DFT results

- Sn2Ag2CaCl8 (space group Pnn2, No. 34), carriers: holes: HSE06 minimum effective mass of holes over all directions at the HSE06 level 0.44 mₑ, largest eigenvalue of the HSE06 hole effective mass tensor 1.98 mₑ, assured hole density-of-states effective mass (HSE06) 0.68 mₑ, valence band complexity factor Nv*K* from HSE06 1.2, assured hole Fermi surface complexity factor (HSE06) 1.2, smallest HSE06-calculated vertical energy distance from the hole band to the next band near the VB edge 0.11 eV